## Zr atom occupying an W site in amorphous W64B20N16, avg. over sites
RPBE on r2SCAN geometries results
remark: not checked against measurements; a learned potential made the glass; some hops differ from the host atom's; sites were chosen for an easy hop of the host's atom
E_bind to an adjacent W vacancy (> 0 for attraction): 0.73 eV

## Bi atom occupying an W site in amorphous Ni55W45, avg. over sites
PBEsol on r2SCAN geometries results
remark: not checked against measurements; a learned potential made the glass; only 1 site gave a value; sites were chosen for an easy hop of the host's atom
E_bind to an adjacent W vacancy (> 0 for attraction): 1.05 eV

## Ge atom occupying an W site in amorphous W39Si23N38, avg. over sites
PBEsol on r2SCAN geometries results
remark: not checked against measurements; a learned potential made the glass; some hops don't start from their lowest state; some hops differ from the host atom's; sites were chosen for an easy hop of the host's atom
E_bind to an adjacent W vacancy (> 0 for attraction): 0.14 eV

## Ga on W's site in amorphous Ni55W45, mean over sites
PBEsol on r2SCAN geometries results
remark: not checked against measurements; a learned potential made the glass; only 1 site gave a value; sites were chosen for an easy hop of the host's atom
E_bind to an adjacent W vacancy (> 0 for attraction): -0.01 eV

## Ge atom occupying an W site in amorphous Ru46W28N26, avg. over sites
r2SCAN results
remark: not checked against measurements; a learned potential made the glass; only 1 site gave a value; sites were chosen for an easy hop of the host's atom
E_bind to an adjacent W vacancy (> 0 for attraction): -0.66 eV
vacancy-mechanism activation energy referenced to W self-diffusion, ΔEm − Eb with Eb positive for attraction: -0.06 eV

## Be atom occupying an W site in amorphous WN, avg. over sites
r2SCAN results
remark: not checked against measurements; a learned potential made the glass; some hops differ from the host atom's; only 1 site gave a value; sites were chosen for an easy hop of the host's atom
E_bind to an adjacent W vacancy (> 0 for attraction): 1.04 eV

## La atom occupying an W site in amorphous WN, avg. over sites
PBEsol on r2SCAN geometries results
remark: not checked against measurements; a learned potential made the glass; only 1 site gave a value; sites were chosen for an easy hop of the host's atom
E_bind to an adjacent W vacancy (> 0 for attraction): 0.55 eV